DFT results

[DFT-HSE06] FeCoNi2 (P4/mmm): bulk modulus B_0 = 164 GPa
[DFT-PBEsol] rhombohedral YLaSiSe (#160): bulk modulus B_0 = 68 GPa
[HSE06+D3(BJ)] Mo2O2BrCl7 (P1): bulk modulus B_0 = 11 GPa
[PET-OMAD-S (machine-learned potential)] CsRbTl2Hg2S4 (P2): bulk modulus B_0 = 11 GPa
[DFT-PBEsol] orthorhombic AlVNb6 (#65): bulk modulus B_0 = 175 GPa
[PET-OMAD-S (machine-learned potential)] tetragonal ordered AlP0.4As0.6 (#119): bulk modulus B_0 = 73 GPa
[DFT-PBEsol] rhombohedral FeTi2B6 (#166): bulk modulus B_0 = 252 GPa
[DFT-PBEsol] orthorhombic TiZr2TaN4 (#25): bulk modulus B_0 = 294 GPa